{"formula": "Al(iPr-amd)Cl adsorbed on Al-terminated NiAl(100)", "case": "iPr-amd: N,N'-diisopropylacetamidinate", "xc": "rev-vdW-DF2", "r_max(C–N), adsorbate-internal bonds [Å]": 1.58, "Al-Cl bond length of the adsorbed species [Å]": 2.17}
{"formula": "dissociation of adsorbed MoO2Br2 into adsorbed MoOBr2 and O on Si-precovered Mo(110) (10.7 Si atoms per nm²)", "case": "1.12 nm² surface supercell", "xc": "optB88-vdW//rev-vdW-DF2", "remark": "the same calculation in rev-vdW-DF2 missed its lab check on clean surfaces' barriers; an adsorbed state may be short-lived", "ETS − EIS, with the adsorbed reactant as initial state [eV]": 0.67}
{"formula": "ZnGaInO4", "sg": "No. 10", "case": "nearest-neighbor N_O–Sn_In pair, cation-ordered cell, In site with 6 O neighbours (mean In–O 2.19 Å), O site with 1 Ga + 3 In neighbours (mean 2.15 Å), total moment 1 μB at q = +1 and 0 μB at q = 0", "xc": "HISS + one-dimensional multiphonon theory with HSE06 coupling", "remark": "the pair isn't bound at some charges; other routes probably dominate; such values missed their lab check badly, and real capture can be far faster", "electron-capture cross section of the +1 charge state at 300 K, direct multiphonon process [cm²]": 1.2e-20}
{"formula": "NbSi2", "sg": "P6222", "case": "Ag on Nb's site", "xc": "r2SCAN", "net Bader charge of silver [e]": -0.18, "local magnetic moment on Ag [μ_B]": 0, "Ω_rel [Å3]": 2.6, "closest Ag-Si contact [Å]": 2.66, "closest Ag-Nb contact [Å]": 3.24}
{"formula": "TiC", "sg": "No. 225", "case": "Sn_C defect", "xc": "RPBE on r²SCAN geometries", "remark": "not checked against measurements", "solution energy of Sn relative to bulk Sn and diamond [eV]": 6.45}
{"formula": "N on O's site with added H near the interface of amorphous Al2O3 on ZnO(11-20)", "case": "ZnO side of interface 1, d = 2.3 Å", "xc": "TASK", "remark": "one site in one model; the passivant doesn't stay bonded at the defect; the same calculation in HSE06 missed its lab check", "Fermi level position above the ZnO VBM where the stable charge state changes between +1 and 0 [eV]": 0.19}
{"formula": "amorphous oxide with a metal composition of In:Ga:Zn = 3:1:1", "case": "In atom (neighbours O at 2.06, 2.07, 2.29, 2.40 and 2.49 Å; H at 1.83 Å; nearest metal Ga at 2.99 Å; 1.83 Å from the defect) at interstitial H (charge -1; as H on metal; nearest metals In at 1.8 Å, In at 2.3 Å, In at 2.7 Å, In at 3.0 Å and Ga at 3.2 Å)", "xc": "LAK ΔSCF on r²SCAN geometries", "remark": "not checked against measurements; a learned potential made the glass; usually not the lowest form at this charge; without the cell's charged background, about 0.2 eV higher per unit of positive charge", "ΔBE(In 3d) relative to the In mean in the defect-free film [eV]": -0.16}
{"formula": "amorphous In-Ga-O with In:Ga = 1:1", "case": "O atom (bonded to 4 In; 2.56 Å from the defect) at an O vacancy with one H 3.2 Å away (charge -1; as H on metal; the missing O was bonded to 1 In and 2 Ga; the metals nearest to the vacant site are In at 1.7 Å, Ga at 1.7 Å, Ga at 2.2 Å, Ga at 2.6 Å and Ga at 3.5 Å)", "xc": "LAK on r²SCAN geometries", "remark": "such values missed their lab check; a learned potential made the glass; metals trap two of the electrons, and in HSE06 such forms are almost never as stable as charge +1; includes a lasting rearrangement of the glass", "NQCC C_Q for ¹⁷O [MHz]": -1.81}
{"formula": "halite-structure MgO with 2 Al at Mg sites plus 1 Mg vacancy, 16 formula units per cell", "case": "most favorable arrangement found, cell and ions relaxed, space group I4/mmm, referred to pseudo-cubic axes a ≤ b ≤ c", "xc": "LDA", "remark": "the same calculation in r2SCAN+rVV10 missed its lab check", "soft-mode wavenumber along a [1/cm]": 175, "soft-mode frequency along the b axis [1/cm]": 372, "frequency of the soft mode polarized along c [1/cm]": 372, "fractional soft-mode contribution to ε_ion along a": 0.66, "fractional soft-mode contribution to ε_ion along b": 0.20, "proportion of the ionic dielectric response along c arising from the soft phonon": 0.20}
{"formula": "HfSiO4", "sg": "No. 141", "case": "nearest-neighbor Si_Hf–H_i pair, lowest-energy configuration for each charge state", "xc": "r2SCAN", "remark": "not checked against measurements", "relaxation volume for q = +1, EF at the VBM [Å3]": -5.4, "trace of the relaxation volume tensor for q = +1, EF at the CBM [Å3]": -1.4, "∂E^f/∂ε_biax, (001) plane, tensile ε > 0, q = +1, EF = VBM [meV/%]": 284, "strain sensitivity of the defect formation energy under [100] uniaxial tensile stress, signed minimum over orientations (q = +1, Fermi level at VBM) [meV/%]": 57, "max. dE_f/dε over orientations (uniaxial stress ∥ [100], tensile ε > 0, q = +1, EF = E_VBM) [meV/%]": 213}
{"formula": "Mo diffusion along the (11-23)[1-100] symmetric tilt grain boundary in hcp Ru", "xc": "RPBE", "remark": "the same calculation in r2SCAN missed its lab check", "segregation energy from the Ru lattice interior, most stable bulk site as reference (negative = stable segregation) [eV]": -0.30}
{"formula": "clean GaN(10-10) surface", "case": "F atom (bonded to Ga of the surface; F-surface Ga 1.78 Å) of reacted NF3 (split into N2 (with N from the slab, on Ga) and 3 × F (on Ga)), areal coverage of 1.01 per square nanometer", "xc": "r²SCAN ΔSCF on r²SCAN+rVV10 geometries", "remark": "its lab check passed, but had no case like this; other products may be lower", "binding energy Eb of the fluorine 1s level with respect to the vacuum level of the surface without adsorbates (calibrated to one measured line) [eV]": 688.23}
{"formula": "AlN", "sg": "No. 186", "case": "aluminum recoil atom, WZ, 4 bonds to N, 192-atom cell, 0 K, knock-on ≈3° off [000-1], 69° from head-on with a bonded atom, impact parameter b = 0.2 Å to N 3.1 Å ahead, E_PKA = 106 eV, single run", "xc": "r²SCAN molecular dynamics", "E_pot(t = 3.27 fs) − E_pot(perfect crystal) [eV]": 3.75, "E_pot(t = 4.93 fs) − E_pot(perfect crystal) [eV]": 8.21, "E_pot(t = 7.05 fs) − E_pot(perfect crystal) [eV]": 27.15, "E_pot(t = 10.8 fs) − E_pot(perfect crystal) [eV]": 36.99, "E_pot(t = 16.19 fs) − E_pot(perfect crystal) [eV]": 25.74, "E_pot(t = 23.91 fs) − E_pot(perfect crystal) [eV]": 53.47}
{"formula": "amorphous In-Ga-Zn oxide (In:Ga:Zn = 1:3:6)", "case": "O atom (bonded to 1 Ga and 2 Zn; 3.22 Å from the defect) at interstitial H (charge +1; as a hydroxyl; nearest metals Ga at 2.5 Å, Zn at 2.6 Å, In at 3.0 Å, Zn at 3.0 Å and Zn at 3.1 Å)", "xc": "LAK on r²SCAN geometries", "remark": "such values missed their lab check; a learned potential made the glass", "NQCC C_Q for ¹⁷O [MHz]": -2.92}
{"formula": "interstitial C near the interface of SiO2 on 4H-SiC(1-100)", "case": "1.2 Å into the amorphous SiO2 from interface 2, bonded to 1 C + 3 Si at charge +2, bonded to 4 Si at charge -2", "xc": "HISS", "remark": "one site in one model; includes a wider rearrangement of the stack; the defect moves or rebonds away from this site; not converged with the cell's size; the same calculation in HSE06 missed its lab check", "thermodynamic transition level ε(+1/0) relative to the 4H-SiC valence band maximum [eV]": 1.71, "thermodynamic transition level ε(0/-1) relative to the 4H-SiC valence band maximum [eV]": 2.00}
{"formula": "Hf0.5Zr0.5O2 + 12.5 at.% Al (cation basis), orthorhombic Pbca, antipolar, with 3.12% of O sites empty to balance the dopant charge", "case": "on a (001) polar-phase template at 0% epitaxial strain, in its own energetically favored orientation, one Hf14Zr14Al4O62 quasirandom configuration", "xc": "PBEsol", "remark": "not checked against measurements; a more distorted form of the stress-free polar phase is lower", "relative energy with respect to the ferroelectric Pca2_1 film [meV per formula unit]": -1.5}